| crystal | system | functional | remark | reaction energy to form it from the gases HCl, SiH4 and H2 [eV] | ΔΔE_ads vs. clean surface (positive = weaker binding) [eV] |
|---|---|---|---|---|---|
| SiHCl2 adsorbed on Ni/Si-terminated NiSi(111) precovered with 8.6 CO per nm² | 1.16 nm² cell | optB88-vdW//rev-vdW-DF2 | the same calculation in rev-vdW-DF2 missed its lab check on clean surfaces; the layer rearranges into a higher form than its reference, and a lower one may exist | -1.89 | 0.87 |